Calculations on the reaction Si-H* + MoO2Cl2 → Si-Cl* + MoHO2Cl on Si(100)-(2×1):H with one H per dimer atom (1.18 nm² surface unit cell) with r2SCAN+rVV10 yield a length of the new Si-Cl bond in the product of 2.08 Å.